the aqueous cleavage of the Si-N bond of Si(NH2)3-NHSiH3 (a cluster model of silicon nitride) by water (helped by acetic acid), 3 further explicit waters, etchant at 1 mol/L, associative path | r²SCAN-D4/SMD//B3LYP-D4 (remark: this method missed its lab check; in ωB97M-V/SMD it lies below a neighboring minimum, so is no barrier from that side) | G<sub>rel</sub> of the 2nd TS (H transfer, 25 °C, reference: reactants at infinite separation): -20.2 kJ mol⁻¹
cubic Rh (Fm-3m), Br bound to a monovacancy, vacancies in equilibrium, under 1 bar of Br2, if no compound forms | PBEsol on rescaled r²SCAN geometries (remark: not checked against measurements) | log10 of the equilibrium concentration of dissolved Br in atoms per host atom at 100 °C: -41.7 | log10 of the equilibrium concentration of dissolved Br in atoms per host atom at 400 °C: -24.7 | log10 of the equilibrium concentration of dissolved Br in atoms per host atom at 800 °C: -16.7
alpha-Ga<sub>2</sub>O<sub>3</sub>, averaged over directions | PBEsol (partly with r²SCAN force constants) + Boltzmann transport (3- and 4-phonon and isotope scattering) (remark: not checked against measurements) | 300 K lattice thermal conductivity with phonon MFPs boundary-limited to 20 nm: 5.75 W m⁻¹ K⁻¹ | 300 K lattice thermal conductivity with phonon MFPs boundary-limited to 100 nm: 8.86 W m⁻¹ K⁻¹ | 300 K lattice thermal conductivity with phonon MFPs boundary-limited to 1000 nm: 12.9 W m⁻¹ K⁻¹
amorphous InGaZnO4, O atom (bonded to 1 Ga and 3 Zn; 2.64 Å from the defect) at interstitial H (charge -1; as H on metal; nearest metals Zn at 1.7 Å, Zn at 1.7 Å, Ga at 2.2 Å, In at 2.8 Å and In at 3.0 Å) | r2SCAN meta-GGA (remark: not checked against measurements; a learned potential made the glass; usually not the lowest form at this charge; without the cell's charged background, about 0.2 eV higher per unit of positive charge; with the core hole its sign may differ) | initial-state O 1s core-level binding energy shift relative to the O average in the defect-free film: 0.10 eV | change in the atom's initial-state O 1s binding energy on introducing the defect: -0.37 eV
α-cristobalite SiO<sub>2</sub>(101) surface with 4.9 single silanol groups per nm², C atom (in C4H12NSi; bonded to 3 H and C; one of 3 alike) of the adsorbed product of the step O-H* + SiH2(NHtBu)2 → O-SiH2(NHtBu)* + tBuNH2, coverage 0.61 per nm² | PBEsol ΔSCF on r²SCAN+rVV10 geometries (remark: not checked against measurements; the product may have lower forms) | core-level C 1s binding-energy shift (relative to C bonded to 3 H and C in gaseous SiH2(NHtBu)2): 0.11 eV
Mo (110), bare, reaction Mo(NtBu)2(NMe2)2 → Mo(NtBu)(NMe2)2* + NtBu* (Mo(NtBu)2(NMe2)2 = bis(tert-butylimido)bis(dimethylamido)molybdenum) at a full inhibitor layer of pyridine (bound by pyridine → C5H4N* + ½ H2; 4.6 per nm²), 1.54 nm² cell, gas at 10 Pa | transition-state theory on rev-vdW-DF2//r²SCAN+rVV10 (remark: not checked against measurements; from a constrained structure, not a true saddle; the final products' energy is unknown; the inhibitors move aside, over an unknown barrier; with estimated vibrations) | common logarithm of the net per-site reaction rate in s⁻¹ at 150 °C, competition from other reactions ignored: -106.3 | common logarithm of the net per-site reaction rate in s⁻¹ at 250 °C, competition from other reactions ignored: -87.2 | common logarithm of the net per-site reaction rate in s⁻¹ at 350 °C, competition from other reactions ignored: -74.2
dissociative electron attachment to gas-phase CoF(CO)<sub>3</sub> yielding Co(CO)<sub>3</sub>⁻ + F | B2GP-PLYP-D3(BJ)//ωB97X-D3(BJ) (remark: not checked against measurements; the double hybrid and the other functionals disagree; a ground state's spin is unsure; spin-contaminated) | reaction threshold energy from thermochemistry at 0 K: -0.75 eV
baddeleyite (ZrO<sub>2</sub>), point defect Ir<sub>Zr</sub>, in its lowest form at each charge | DD-r²SCAN (remark: the spin is unsure; the supercell may bias an open shell's anisotropy; not checked against measurements) | linear strain dependence of the formation energy under in-plane biaxial tension on (001), defect charge +1, Fermi level pinned at the valence band edge: 160 meV/% | dE^f/dε under [100] uniaxial tension, charge state +1, E<sub>F</sub> = E<sub>V</sub>: 41 meV/%
Ru (0001), bare, reaction Hf(NMe2)4 → Hf(NMe2)3* + NMe2* (Hf(NMe2)4 = tetrakis(dimethylamido)hafnium) at a full inhibitor layer of acetylacetone (enol) (bound by Hacac → C5H7O2* + ½ H2; 2.5 per nm²), 1.57 nm² cell | r²SCAN+rVV10 (remark: not checked against measurements; other bonds change too; the inhibitors move aside, over an unknown barrier) | reaction energy before product desorption, relative to the separated reactants: -1.10 eV
diamond cubic Si (Fd-3m), point defect Zn<sub>Si</sub>, in its lowest form at each charge | DD-r²SCAN | (2−/−) level relative to the valence band maximum: 0.63 eV | pressure coefficient of ε(-1/-2) − E<sub>V</sub>: -3 meV/GPa | pressure coefficient of E<sub>C</sub> − ε(-1/-2): -14 meV/GPa; vs measured: Si (Fd-3m): defect level above the valence band = 0.31 eV (for Zn, double acceptor)
single As-for-Ni substitution 4.2 Å under the mixed Al–Ni termination of NiAl(110) | r²SCAN+rVV10 on rescaled rev-vdW-DF2 geometries (remark: the same calculation in rev-vdW-DF2 missed its lab check on pure metals) | E<sub>f</sub>(As_Ni) vs. AsH<sub>3</sub>(g) − 3/2 H<sub>2</sub>(g) and FM solid Ni: 2.25 eV
bare (110) face of GaAs, surface Ga atom (bonded to 3 As, and to Cl of the adsorbate; 0.3 Å below the adsorbate-free surface's top heavy atom) beside the adsorbed product of the step MoO2Cl2 → MoO2Cl* + Cl*, coverage 0.74 per nm² | r²SCAN+rVV10 (remark: the product may have lower forms) | d<sub>min</sub>(Ga–As): 2.41 Å | largest bonded Ga–As distance: 2.63 Å | substrate–adsorbate bond distance d(Ga–Cl): 2.18 Å